Computed values

NbCo₄Pt (F4̄3m, no. 216) | PBEsol | K0: 231 GPa
KAl₆ (Pm3̄m, no. 221) | N12 | K0: 33 GPa